Computed values

Crystal & Space group & Case & Theory & Remark & Result & experimental value \\
\hline
GaAuZn$_{2}$Te$_{4}$ & I$\bar{4}$2m & temperature: 300 & Boltzmann equation in r2SCAN+rVV10 & - & lattice thermal conductivity (κ$_{xx}$ + κ$_{yy}$ + κ$_{zz}$)/3 at room temperature (r2SCAN, BTE) 1.60 W/m·K; lowest directional κ$_{L}$ at room temperature (r2SCAN, phonon BTE) 1.37 W/m·K; ratio of maximum to minimum directional lattice thermal conductivity at room temperature from the Boltzmann transport equation with the r2SCAN functional 1.25; average phonon linewidth-to-frequency ratio at room temperature from the Boltzmann transport equation with r2SCAN 3.25 %; wave-like tunneling fraction of the lattice thermal conductivity at room temperature from the Boltzmann transport equation with r2SCAN 5.66 % & - \\
Sb$_{4}$Te$_{2}$Se & R$\bar{3}$m & temperature: 300 & Boltzmann equation in r2SCAN+rVV10 & without scattering by electrons; metallic, and in good metals electrons carry most of the heat; the lattice part leaves out scattering by electrons, so may be too high & lattice thermal conductivity (κ$_{xx}$ + κ$_{yy}$ + κ$_{zz}$)/3 at room temperature (r2SCAN, BTE) 1.63 W/m·K; lowest directional κ$_{L}$ at room temperature (r2SCAN, phonon BTE) 0.40 W/m·K; lattice thermal conductivity anisotropy κ$_{max}$/κ$_{min}$ at room temperature (dispersion-corrected r2SCAN) 5.5 & - \\
PtAg$_{2}$O$_{3}$ & Cm & temperature: 300 & Boltzmann equation in r2SCAN & - & lattice thermal conductivity (κ$_{xx}$ + κ$_{yy}$ + κ$_{zz}$)/3 at room temperature (r2SCAN, BTE) 2.90 W/m·K; lowest directional κ$_{L}$ at room temperature (r2SCAN, phonon BTE) 2.41 W/m·K; ratio of maximum to minimum directional lattice thermal conductivity at room temperature from the Boltzmann transport equation with the r2SCAN functional 1.45; average phonon linewidth-to-frequency ratio at room temperature from the Boltzmann transport equation with r2SCAN 1.85 %; wave-like tunneling fraction of the lattice thermal conductivity at room temperature from the Boltzmann transport equation with r2SCAN 6.24 % & - \\
ZrI2 & P63/mmc & temperature: 300 & Boltzmann equation in r2SCAN+rVV10 & relaxed again to a volume 9% larger than its try's & lattice thermal conductivity (κ$_{xx}$ + κ$_{yy}$ + κ$_{zz}$)/3 at room temperature (r2SCAN, BTE) 9.74 W/m·K; lowest directional κ$_{L}$ at room temperature (r2SCAN, phonon BTE) 1.42 W/m·K; ratio of maximum to minimum directional lattice thermal conductivity at room temperature from the Boltzmann transport equation with the r2SCAN functional 9.78; average phonon linewidth-to-frequency ratio at room temperature from the Boltzmann transport equation with r2SCAN 0.63 %; wave-like tunneling fraction of the lattice thermal conductivity at room temperature from the Boltzmann transport equation with r2SCAN 0.20 % & - \\
VCu$_{2}$LiS$_{4}$ & P$\bar{4}$2m & temperature: 300 & Boltzmann equation in r2SCAN & - & lattice thermal conductivity (κ$_{xx}$ + κ$_{yy}$ + κ$_{zz}$)/3 at room temperature (r2SCAN, BTE) 7.99 W/m·K; κ$_{lat}$ along the lowest-conductivity axis (T = 300 K, r²SCAN) 3.88 W/m·K; ratio of the largest to the smallest principal lattice thermal conductivity at room temperature calculated with r2SCAN 2.6; mean fractional phonon linewidth ⟨Γ/ω⟩ at room temperature from r²SCAN 2.0 %; wave-like tunneling fraction of the lattice thermal conductivity at room temperature from the Boltzmann transport equation with r2SCAN 1.19 % & - \\
BeAl2SiN4 & I-4 & temperature: 300, grain: 20 & Boltzmann equation in r2SCAN & - & lattice thermal conductivity (κ$_{xx}$ + κ$_{yy}$ + κ$_{zz}$)/3 at room temperature (r2SCAN, BTE) 131.21 W/m·K; lowest directional κ$_{L}$ at room temperature (r2SCAN, phonon BTE) 123.28 W/m·K; ratio of maximum to minimum directional lattice thermal conductivity at room temperature from the Boltzmann transport equation with the r2SCAN functional 1.10; average phonon linewidth-to-frequency ratio at room temperature from the Boltzmann transport equation with r2SCAN 0.20 %; wave-like tunneling fraction of the lattice thermal conductivity at room temperature from the Boltzmann transport equation with r2SCAN 0.09 %; average lattice thermal conductivity at room temperature for a grain size of 20 nm (r2SCAN) 20.5 W/m·K & - \\
Cs3VTe3S & Pnma & temperature: 300 & Boltzmann equation in r2SCAN+rVV10 & - & lattice thermal conductivity (κ$_{xx}$ + κ$_{yy}$ + κ$_{zz}$)/3 at room temperature (r2SCAN, BTE) 0.20 W/m·K; lowest directional κ$_{L}$ at room temperature (r2SCAN, phonon BTE) 0.19 W/m·K; ratio of maximum to minimum directional lattice thermal conductivity at room temperature from the Boltzmann transport equation with the r2SCAN functional 1.11; mean relative phonon linewidth at room temperature (dispersion-corrected r2SCAN) 7.2 %; proportion of κ$_{lat}$ due to interband phonon tunnelling at room temperature (r2SCAN with vdW interactions) 55 % & - \\
Al$_{2}$ZnGeN$_{4}$ & I$\bar{4}$2m & temperature: 300, grain: 20 & Boltzmann equation in r2SCAN & - & lattice thermal conductivity (κ$_{xx}$ + κ$_{yy}$ + κ$_{zz}$)/3 at room temperature (r2SCAN, BTE) 79.14 W/m·K; lowest directional κ$_{L}$ at room temperature (r2SCAN, phonon BTE) 74.76 W/m·K; ratio of maximum to minimum directional lattice thermal conductivity at room temperature from the Boltzmann transport equation with the r2SCAN functional 1.09; average phonon linewidth-to-frequency ratio at room temperature from the Boltzmann transport equation with r2SCAN 0.43 %; wave-like tunneling fraction of the lattice thermal conductivity at room temperature from the Boltzmann transport equation with r2SCAN 0.23 %; average lattice thermal conductivity at room temperature for a grain size of 20 nm (r2SCAN) 10.5 W/m·K & - \\
Ga$_{4}$In$_{2}$O$_{9}$ & P6$_{3}$/mcm & temperature: 300 & Boltzmann equation in r2SCAN & - & lattice thermal conductivity (κ$_{xx}$ + κ$_{yy}$ + κ$_{zz}$)/3 at room temperature (r2SCAN, BTE) 10.85 W/m·K; κ$_{lat}$ along the lowest-conductivity axis (T = 300 K, r²SCAN) 10.7 W/m·K; ratio of maximum to minimum directional lattice thermal conductivity at room temperature from the Boltzmann transport equation with the r2SCAN functional 1.03; average phonon linewidth-to-frequency ratio at room temperature from the Boltzmann transport equation with r2SCAN 2.13 %; wave-like tunneling fraction of the lattice thermal conductivity at room temperature from the Boltzmann transport equation with r2SCAN 6.46 % & - \\
DyCsSb$_{2}$Te$_{5}$ & Pnma & temperature: 300 & Boltzmann equation in r2SCAN+rVV10 & - & lattice thermal conductivity (κ$_{xx}$ + κ$_{yy}$ + κ$_{zz}$)/3 at room temperature (r2SCAN, BTE) 0.59 W/m·K; lowest directional κ$_{L}$ at room temperature (r2SCAN, phonon BTE) 0.41 W/m·K; ratio of maximum to minimum directional lattice thermal conductivity at room temperature from the Boltzmann transport equation with the r2SCAN functional 2.29; mean relative phonon linewidth at room temperature (dispersion-corrected r2SCAN) 3.6 %; proportion of κ$_{lat}$ due to interband phonon tunnelling at room temperature (r2SCAN with vdW interactions) 27 % & - \\
Cd$_{3}$PbNa$_{2}$O$_{6}$ & P3$_{1}$12 & temperature: 300 & Boltzmann equation in r2SCAN & - & lattice thermal conductivity (κ$_{xx}$ + κ$_{yy}$ + κ$_{zz}$)/3 at room temperature (r2SCAN, BTE) 2.81 W/m·K; lowest directional κ$_{L}$ at room temperature (r2SCAN, phonon BTE) 2.10 W/m·K; ratio of maximum to minimum directional lattice thermal conductivity at room temperature from the Boltzmann transport equation with the r2SCAN functional 1.51; mean fractional phonon linewidth ⟨Γ/ω⟩ at room temperature from r²SCAN 3.7 %; relative coherence contribution to the lattice thermal conductivity at room temperature (r2SCAN) 19 % & - \\
stannite HgCu$_{2}$SiTe$_{4}$ & - & temperature: 300 & Boltzmann equation in r2SCAN & - & lattice thermal conductivity (κ$_{xx}$ + κ$_{yy}$ + κ$_{zz}$)/3 at room temperature (r2SCAN, BTE) 2.48 W/m·K; lowest directional κ$_{L}$ at room temperature (r2SCAN, phonon BTE) 2.06 W/m·K; ratio of maximum to minimum directional lattice thermal conductivity at room temperature from the Boltzmann transport equation with the r2SCAN functional 1.31; average phonon linewidth-to-frequency ratio at room temperature from the Boltzmann transport equation with r2SCAN 2.33 %; wave-like tunneling fraction of the lattice thermal conductivity at room temperature from the Boltzmann transport equation with r2SCAN 3.29 % & - \\
MgS & F$\bar{4}$3m & temperature: 300 & Boltzmann equation in r2SCAN & - & lattice thermal conductivity (κ$_{xx}$ + κ$_{yy}$ + κ$_{zz}$)/3 at room temperature (r2SCAN, BTE) 43.22 W/m·K; κ$_{lat}$ along the lowest-conductivity axis (T = 300 K, r²SCAN) 43.2 W/m·K; ratio of maximum to minimum directional lattice thermal conductivity at room temperature from the Boltzmann transport equation with the r2SCAN functional 1.00; average phonon linewidth-to-frequency ratio at room temperature from the Boltzmann transport equation with r2SCAN 0.63 %; wave-like tunneling fraction of the lattice thermal conductivity at room temperature from the Boltzmann transport equation with r2SCAN 0.41 % & - \\
TaAu$_{2}$CuTe$_{4}$ & P$\bar{4}$2m & temperature: 300 & Boltzmann equation in r2SCAN & - & lattice thermal conductivity (κ$_{xx}$ + κ$_{yy}$ + κ$_{zz}$)/3 at room temperature (r2SCAN, BTE) 2.22 W/m·K; lowest directional κ$_{L}$ at room temperature (r2SCAN, phonon BTE) 2.16 W/m·K; ratio of maximum to minimum directional lattice thermal conductivity at room temperature from the Boltzmann transport equation with the r2SCAN functional 1.08; average phonon linewidth-to-frequency ratio at room temperature from the Boltzmann transport equation with r2SCAN 2.81 %; wave-like tunneling fraction of the lattice thermal conductivity at room temperature from the Boltzmann transport equation with r2SCAN 1.60 % & - \\
VZrCr$_{2}$O$_{6}$ & R3 & temperature: 300 & Boltzmann equation in r2SCAN & without scattering by spins & lattice thermal conductivity (κ$_{xx}$ + κ$_{yy}$ + κ$_{zz}$)/3 at room temperature (r2SCAN, BTE) 15.36 W/m·K; lowest directional κ$_{L}$ at room temperature (r2SCAN, phonon BTE) 14.22 W/m·K; ratio of maximum to minimum directional lattice thermal conductivity at room temperature from the Boltzmann transport equation with the r2SCAN functional 1.24 & - \\
KNaSnSi3As6 & C2/c & temperature: 300 & Boltzmann equation in r2SCAN & - & lattice thermal conductivity (κ$_{xx}$ + κ$_{yy}$ + κ$_{zz}$)/3 at room temperature (r2SCAN, BTE) 0.66 W/m·K; lowest directional κ$_{L}$ at room temperature (r2SCAN, phonon BTE) 0.37 W/m·K; ratio of maximum to minimum directional lattice thermal conductivity at room temperature from the Boltzmann transport equation with the r2SCAN functional 2.21; mean fractional phonon linewidth ⟨Γ/ω⟩ at room temperature from r²SCAN 3.6 %; relative coherence contribution to the lattice thermal conductivity at room temperature (r2SCAN) 36 % & - \\
Zn$_{2}$MgO$_{3}$ & P6$_{3}$mc & temperature: 300, grain: 20 & Boltzmann equation in r2SCAN & - & lattice thermal conductivity (κ$_{xx}$ + κ$_{yy}$ + κ$_{zz}$)/3 at room temperature (r2SCAN, BTE) 35.05 W/m·K; lowest directional κ$_{L}$ at room temperature (r2SCAN, phonon BTE) 25.69 W/m·K; ratio of maximum to minimum directional lattice thermal conductivity at room temperature from the Boltzmann transport equation with the r2SCAN functional 1.55; average phonon linewidth-to-frequency ratio at room temperature from the Boltzmann transport equation with r2SCAN 0.84 %; wave-like tunneling fraction of the lattice thermal conductivity at room temperature from the Boltzmann transport equation with r2SCAN 0.48 %; average lattice thermal conductivity at room temperature for a grain size of 20 nm (r2SCAN) 9.4 W/m·K & - \\
Nb$_{3}$CuO$_{8}$ & Ibam & temperature: 300 & Boltzmann equation in r2SCAN & - & lattice thermal conductivity (κ$_{xx}$ + κ$_{yy}$ + κ$_{zz}$)/3 at room temperature (r2SCAN, BTE) 3.12 W/m·K; κ$_{lat}$ along the lowest-conductivity axis (T = 300 K, r²SCAN) 2.51 W/m·K; ratio of the largest to the smallest principal lattice thermal conductivity at room temperature calculated with r2SCAN 1.5; mean fractional phonon linewidth ⟨Γ/ω⟩ at room temperature from r²SCAN 4.0 %; wave-like tunneling fraction of the lattice thermal conductivity at room temperature from the Boltzmann transport equation with r2SCAN 30.37 % & - \\
HgIn2Se4 & P-42m & temperature: 300 & Boltzmann equation in r2SCAN+rVV10 & - & lattice thermal conductivity (κ$_{xx}$ + κ$_{yy}$ + κ$_{zz}$)/3 at room temperature (r2SCAN, BTE) 1.97 W/m·K; lowest directional κ$_{L}$ at room temperature (r2SCAN, phonon BTE) 1.48 W/m·K; ratio of maximum to minimum directional lattice thermal conductivity at room temperature from the Boltzmann transport equation with the r2SCAN functional 1.50; average phonon linewidth-to-frequency ratio at room temperature from the Boltzmann transport equation with r2SCAN 2.15 %; wave-like tunneling fraction of the lattice thermal conductivity at room temperature from the Boltzmann transport equation with r2SCAN 4.53 % & - \\
Cd$_{2}$HgMg$_{3}$Sb$_{12}$ & C2 & temperature: 300 & Boltzmann equation in r2SCAN+rVV10 & - & lattice thermal conductivity (κ$_{xx}$ + κ$_{yy}$ + κ$_{zz}$)/3 at room temperature (r2SCAN, BTE) 1.05 W/m·K; lowest directional κ$_{L}$ at room temperature (r2SCAN, phonon BTE) 0.80 W/m·K; ratio of maximum to minimum directional lattice thermal conductivity at room temperature from the Boltzmann transport equation with the r2SCAN functional 1.56; average phonon linewidth-to-frequency ratio at room temperature from the Boltzmann transport equation with r2SCAN 3.03 % & - \\
PtPdNd$_{2}$O$_{5}$ & P4$_{1}$ & temperature: 300 & Boltzmann equation in r2SCAN & - & lattice thermal conductivity (κ$_{xx}$ + κ$_{yy}$ + κ$_{zz}$)/3 at room temperature (r2SCAN, BTE) 6.23 W/m·K; κ$_{lat}$ along the lowest-conductivity axis (T = 300 K, r²SCAN) 6.00 W/m·K; ratio of maximum to minimum directional lattice thermal conductivity at room temperature from the Boltzmann transport equation with the r2SCAN functional 1.11; average phonon linewidth-to-frequency ratio at room temperature from the Boltzmann transport equation with r2SCAN 1.08 %; wave-like tunneling fraction of the lattice thermal conductivity at room temperature from the Boltzmann transport equation with r2SCAN 6.89 % & - \\
rhombohedral MoBO3 & R-3c & temperature: 300, grain: 1000 & Boltzmann equation in r2SCAN & without scattering by spins & lattice thermal conductivity (κ$_{xx}$ + κ$_{yy}$ + κ$_{zz}$)/3 at room temperature (r2SCAN, BTE) 32.97 W/m·K; lowest directional κ$_{L}$ at room temperature (r2SCAN, phonon BTE) 30.60 W/m·K; ratio of maximum to minimum directional lattice thermal conductivity at room temperature from the Boltzmann transport equation with the r2SCAN functional 1.12; κ$_{l}$,avg at room temperature and grain size d = 1000 nm from r²SCAN Boltzmann transport calculations 28.98 W/m·K & - \\
Al$_{2}$SiO$_{5}$ & I4$_{1}$/amd & temperature: 300 & Boltzmann equation in r2SCAN & - & lattice thermal conductivity (κ$_{xx}$ + κ$_{yy}$ + κ$_{zz}$)/3 at room temperature (r2SCAN, BTE) 19.35 W/m·K; κ$_{lat}$ along the lowest-conductivity axis (T = 300 K, r²SCAN) 9.70 W/m·K; ratio of maximum to minimum directional lattice thermal conductivity at room temperature from the Boltzmann transport equation with the r2SCAN functional 2.50; average phonon linewidth-to-frequency ratio at room temperature from the Boltzmann transport equation with r2SCAN 1.56 %; wave-like tunneling fraction of the lattice thermal conductivity at room temperature from the Boltzmann transport equation with r2SCAN 5.35 % & Al2SiO5 (sillimanite, Pnma): thermal conductivity 9.09 W/(m K) (polycrystal, 298 K) \\
ZnLa$_{2}$BaO$_{5}$ & I4/mcm & temperature: 300 & Boltzmann equation in r2SCAN & - & lattice thermal conductivity (κ$_{xx}$ + κ$_{yy}$ + κ$_{zz}$)/3 at room temperature (r2SCAN, BTE) 2.57 W/m·K; lowest directional κ$_{L}$ at room temperature (r2SCAN, phonon BTE) 2.44 W/m·K; ratio of maximum to minimum directional lattice thermal conductivity at room temperature from the Boltzmann transport equation with the r2SCAN functional 1.16; mean fractional phonon linewidth ⟨Γ/ω⟩ at room temperature from r²SCAN 3.5 %; wave-like tunneling fraction of the lattice thermal conductivity at room temperature from the Boltzmann transport equation with r2SCAN 18.17 % & - \\
VTiO$_{3}$ & R$\bar{3}$ & temperature: 300 & Boltzmann equation in r2SCAN & without scattering by spins & lattice thermal conductivity (κ$_{xx}$ + κ$_{yy}$ + κ$_{zz}$)/3 at room temperature (r2SCAN, BTE) 14.85 W/m·K; lowest directional κ$_{L}$ at room temperature (r2SCAN, phonon BTE) 13.91 W/m·K; ratio of maximum to minimum directional lattice thermal conductivity at room temperature from the Boltzmann transport equation with the r2SCAN functional 1.20 & - \\
SnBi$_{2}$Te$_{4}$ & R$\bar{3}$m & temperature: 300 & Boltzmann equation in r2SCAN+rVV10 & - & lattice thermal conductivity (κ$_{xx}$ + κ$_{yy}$ + κ$_{zz}$)/3 at room temperature (r2SCAN, BTE) 1.32 W/m·K; lowest directional κ$_{L}$ at room temperature (r2SCAN, phonon BTE) 0.59 W/m·K; ratio of maximum to minimum directional lattice thermal conductivity at room temperature from the Boltzmann transport equation with the r2SCAN functional 2.86; average phonon linewidth-to-frequency ratio at room temperature from the Boltzmann transport equation with r2SCAN 2.78 %; wave-like tunneling fraction of the lattice thermal conductivity at room temperature from the Boltzmann transport equation with r2SCAN 10.63 % & - \\
SnGe2O6 & P-31m & temperature: 300 & Boltzmann equation in r2SCAN & - & lattice thermal conductivity (κ$_{xx}$ + κ$_{yy}$ + κ$_{zz}$)/3 at room temperature (r2SCAN, BTE) 30.89 W/m·K; κ$_{lat}$ along the lowest-conductivity axis (T = 300 K, r²SCAN) 30.5 W/m·K; ratio of maximum to minimum directional lattice thermal conductivity at room temperature from the Boltzmann transport equation with the r2SCAN functional 1.04; average phonon linewidth-to-frequency ratio at room temperature from the Boltzmann transport equation with r2SCAN 0.83 %; wave-like tunneling fraction of the lattice thermal conductivity at room temperature from the Boltzmann transport equation with r2SCAN 1.09 % & - \\
Ga$_{2}$MgGeN$_{4}$ & Pmn2$_{1}$ & temperature: 300, grain: 20 & Boltzmann equation in r2SCAN & - & lattice thermal conductivity (κ$_{xx}$ + κ$_{yy}$ + κ$_{zz}$)/3 at room temperature (r2SCAN, BTE) 93.31 W/m·K; lowest directional κ$_{L}$ at room temperature (r2SCAN, phonon BTE) 90.03 W/m·K; ratio of maximum to minimum directional lattice thermal conductivity at room temperature from the Boltzmann transport equation with the r2SCAN functional 1.09; average phonon linewidth-to-frequency ratio at room temperature from the Boltzmann transport equation with r2SCAN 0.44 %; wave-like tunneling fraction of the lattice thermal conductivity at room temperature from the Boltzmann transport equation with r2SCAN 0.17 %; average lattice thermal conductivity at room temperature for a grain size of 20 nm (r2SCAN) 9.4 W/m·K & - \\
MgZr4N6 & C2/m & temperature: 300 & Boltzmann equation in r2SCAN & - & lattice thermal conductivity (κ$_{xx}$ + κ$_{yy}$ + κ$_{zz}$)/3 at room temperature (r2SCAN, BTE) 5.02 W/m·K; lowest directional κ$_{L}$ at room temperature (r2SCAN, phonon BTE) 4.08 W/m·K; ratio of maximum to minimum directional lattice thermal conductivity at room temperature from the Boltzmann transport equation with the r2SCAN functional 1.43; average phonon linewidth-to-frequency ratio at room temperature from the Boltzmann transport equation with r2SCAN 4.03 %; wave-like tunneling fraction of the lattice thermal conductivity at room temperature from the Boltzmann transport equation with r2SCAN 11.83 % & - \\
AlSbO$_{4}$ & Cmmm & temperature: 300 & Boltzmann equation in r2SCAN & - & lattice thermal conductivity (κ$_{xx}$ + κ$_{yy}$ + κ$_{zz}$)/3 at room temperature (r2SCAN, BTE) 43.89 W/m·K; κ$_{lat}$ along the lowest-conductivity axis (T = 300 K, r²SCAN) 27.7 W/m·K; ratio of maximum to minimum directional lattice thermal conductivity at room temperature from the Boltzmann transport equation with the r2SCAN functional 2.11; average phonon linewidth-to-frequency ratio at room temperature from the Boltzmann transport equation with r2SCAN 0.76 %; wave-like tunneling fraction of the lattice thermal conductivity at room temperature from the Boltzmann transport equation with r2SCAN 0.62 % & - \\
Ta$_{3}$CeS$_{6}$ & R32 & temperature: 300 & Boltzmann equation in r2SCAN & without scattering by spins & lattice thermal conductivity (κ$_{xx}$ + κ$_{yy}$ + κ$_{zz}$)/3 at room temperature (r2SCAN, BTE) 15.87 W/m·K; κ$_{lat}$ along the lowest-conductivity axis (T = 300 K, r²SCAN) 6.59 W/m·K; ratio of the largest to the smallest principal lattice thermal conductivity at room temperature calculated with r2SCAN 3.1 & - \\
Ce2Ta3Nb3S12 & R32 & temperature: 300 & Boltzmann equation in r2SCAN & without scattering by spins & lattice thermal conductivity (κ$_{xx}$ + κ$_{yy}$ + κ$_{zz}$)/3 at room temperature (r2SCAN, BTE) 10.83 W/m·K; κ$_{lat}$ along the lowest-conductivity axis (T = 300 K, r²SCAN) 3.98 W/m·K; ratio of the largest to the smallest principal lattice thermal conductivity at room temperature calculated with r2SCAN 3.6 & - \\